Computed values

compound	space group	case	method	remark	result
Sc6BiO12	R-3	(10-11) surface, 11.9 Å film	r2SCAN	-	mean nearest-neighbour (NN) spacing 2.032 angstrom; film thickness (nucleus to nucleus) 10.93 angstrom; shortest nearest-neighbor distance 1.957 angstrom
CaThBr₆	Pmma, #51	freestanding sheet, 2 monolayers	r2SCAN+D3(BJ)	doubtful: the cell may not be fully relaxed	mean nearest-neighbour (NN) spacing 2.973 angstrom; vertical distance between the top and bottom atoms 22.18 angstrom; avg. interlayer spacing 12.15 angstrom